Calculated properties

hybrid DFT (HSE06) gives SnCdF6 in P312 (remark: doubtful: it includes the strain energy of another functional's geometry) an E_form of -2.50 eV per atom. DFT (r2SCAN) predicts that KNO3 in R3m (+1% biaxial strain in the (10-10) plane, other dimensions held) has an average nearest-neighbor distance of 1.565 angstrom, a shortest O nearest-neighbour distance of 1.261 angstrom and a longest O bond length in the first coordination shell of 1.262 angstrom. DFT (r2SCAN) predicts that BiO2 in C2/c (-1.6% uniaxial strain along [100]) has an energy difference ΔE with respect to the unstrained lattice of 1.871 meV per atom and a uniaxial stress (tension positive) of -2.632 GPa. PET-OMAD-S (machine-learned potential) predicts that IrSr2H5 in I4mm has a cell volume per atom of 13.4 Å^3/atom. MACE-MPA-0 (machine-learned potential) predicts that SnBeGe2P4 in I-4 has an E_form of -0.08 eV per atom. DFT (PBEsol) gives Y2RuSi2 in P4/mbm an E_form of -0.82 eV per atom. SCAN+rVV10 gives inverse Heusler Fe2CoSi in F-43m a density of electronic states g(E) within roughly 0.2 eV on either side of the Fermi level of 0.344 states/eV per atom, a Fermi velocity averaged over the Fermi surface of 4.606 10⁵ m/s, a spin polarization ratio near the Fermi energy of 55.11 % and a maximum local spin moment of 2.769 μ_B. DFT (r2SCAN) predicts that CoPdFe2Mn2 in P2/m has a magnetization M of 2.58 μB per atom. DFT (PBEsol) gives RhLa2 in P-3m1 an orientationally averaged ρλ figure of merit of 13.67 10⁻¹⁶ Ω m², a ρ0λ within the basal plane of 13.26 10⁻¹⁶ Ω m², a ρλ along the c-axis of 14.59 10⁻¹⁶ Ω m², a polycrystalline Poisson's ratio ν (Hill average) of 0.281, a vL (polycrystal) of 2.483 km/s and a S-wave velocity of the polycrystalline material of 1.371 km/s. DFT (r2SCAN) gives Tl3H2F in Immm (at 1.5 gigapascals) (remark: without LO-TO splitting) an ω_max(Γ) of 500 cm⁻¹. vdW-DF2 gives CoSrSi6 in P4/mmm (using the SrCoAl6 cell parameters) (remark: doubtful: a control may not isolate what it is meant to, or may not be quite as described) a density of electronic states g(E) within roughly 0.2 eV on either side of the Fermi level of 0.356 states/eV per atom. DFT (r2SCAN) predicts that Sc2YAlN4 in P3m1 has a lowest optical-branch frequency at the BZ center (negative for an imaginary mode) of 130.0 cm⁻¹, an average high-frequency dielectric constant of 6.069 and a polarization-averaged long-wavelength refractive index of 2.464.